Zn₂InAl₃O₈ (space group Cm, monoclinic), lithium dopant on a zinc site (Li_Zn) (site 2 of 2), 1 in 4; PBE+D3(BJ) (remark: doubtful); total spin moment ms of the cell 0.000 μ_B; highest spin moment of any atom 0.000 μ_B
Sr2SnS4 (space group Ama2), neutral Sr vacancy (7-fold site), 28-atom cell, from the pure elements; PBEsol; formation enthalpy 6.04 eV
L12 Cu₃Au; r2SCAN; density of states N(E) averaged over approximately EF ± 0.4 eV 0.283 states/eV per atom
PtNi₃Ge₂Si₂ (space group P4mm, tetragonal), aluminum dopant on a silicon site (Al_Si) (10-fold site), under -1% of biaxial strain in the (001) plane, 25% Al; PBE; unit-cell parameter a 3.276 Å; c lattice constant 9.915 Å; ⟨dNN⟩ (dopant site, 10-fold coordination) 2.624 Å; atomic volume change ΔΩ/Ω0 0.464 %